DFT results

| formula | symmetry | case | functional | remark | result |
|---|---|---|---|---|---|
| BaSrCaMoO6 | F-43m | - | HSE06 | - | electronic permittivity 4.12; refractive index 2.03; birefringence 0.000; reflectance below the gap 0.116; electronic polarisability 17.5 Å³ per formula unit |
| BaSrAl4O8 | Imm2 | - | r²SCAN | - | mean phonon frequency (Ba) 86 cm-1; mean phonon frequency (Sr) 139 cm-1; mean phonon frequency (Al) 491 cm-1; mean phonon frequency (O) 466 cm-1 |
| cubic TiP2O7 | Pa-3 | - | HSE06 | - | electronic permittivity 3.09; refractive index 1.76; birefringence 0.000; reflectance below the gap 0.076; electronic polarisability 13.2 Å³ per formula unit |
| chalcopyrite AgGaS2 | - | conduction electrons | r2SCAN + SOC | - | highest power factor over relaxation time (300 K) 1.7 ×10¹⁰ W/(m K² s); highest power factor over relaxation time (600 K) 4.6 ×10¹⁰ W/(m K² s); highest power factor over relaxation time (900 K) 8.3 ×10¹⁰ W/(m K² s) |
| ZnInON | Pmc2_1 | - | HSE06 | - | electronic permittivity 5.39; refractive index 2.32; birefringence 0.033; reflectance below the gap 0.158; electronic polarisability 7.84 Å³ per formula unit |
| BeAs2 | C2/c | conduction electrons | HSE06 + SOC | - | Seebeck coefficient at 300 K (doping 1e+18 per cm³) -521 μV/K; Seebeck coefficient at 300 K (doping 1e+19 per cm³) -323 μV/K; Seebeck coefficient at 300 K (doping 1e+20 per cm³) -138 μV/K; Seebeck coefficient at 300 K (doping 1e+21 per cm³) -45 μV/K |
| Mg3PtAu2 | P4/mmm | - | r²SCAN | - | electron phonon coupling lambda 0.33; three lowest branches share of lambda 42 %; superconducting temperature 0.00 K; superconducting temperature anisotropic 0.00 K; Sommerfeld coefficient with phonon enhancement 5.3 mJ/(K² mol of formula units); states of both spins at Fermi level 0.28 per eV per atom |
| Sr3CaO4 | Pm-3m | - | r²SCAN | - | rms displacement along one axis at 298 K (Sr) 0.073 Å; rms displacement along one axis at 298 K (Ca) 0.099 Å; rms displacement along one axis at 298 K (O) 0.100 Å |
| In2VTe4 | P-3m1 | at 600 K | r2SCAN+rVV10 | - | lattice thermal conductivity 2.6 W/(m K); isotopically pure lattice thermal conductivity 2.7 W/(m K); lattice thermal conductivity in 100 nm grains 1.8 W/(m K); lattice thermal diffusivity 2.1 mm²/s; isochoric heat capacity 1.25 MJ/(m³ K); heat capacity weighted anharmonic linewidth percent of frequency 2.6 |
| β-Ga2Se3 | Cc | at 600 K | r²SCAN | - | lattice thermal conductivity (a) 2.6 W/(m K); lattice thermal conductivity (b) 2.1 W/(m K); lattice thermal conductivity (c) 2.9 W/(m K) |
| TaPtAl | F-43m | holes | r2SCAN + SOC | The undoped crystal's own electrons and holes change the coefficient by 10 μV/K or more up to 10¹⁸ per cm³ at 600 K and up to 10¹⁹ at 900 K, and the second set's often at heavier doping and lower temperature too. Those values hang on the gap, and on giving electrons and holes the same relaxation time. HSE06 gives these bands a gap of 1.12 eV | Seebeck coefficient at 900 K (doping 1e+18 per cm³) 65 μV/K; Seebeck coefficient at 900 K (doping 1e+19 per cm³) 457 μV/K; Seebeck coefficient at 900 K (doping 1e+20 per cm³) 312 μV/K; Seebeck coefficient at 900 K (doping 1e+21 per cm³) 136 μV/K |
| PdSeO3 | P2_1/m | conduction electrons | HSE06 + SOC | - | Seebeck coefficient at 300 K (doping 1e+18 per cm³) -571 μV/K; Seebeck coefficient at 300 K (doping 1e+19 per cm³) -374 μV/K; Seebeck coefficient at 300 K (doping 1e+20 per cm³) -191 μV/K; Seebeck coefficient at 300 K (doping 1e+21 per cm³) -88 μV/K |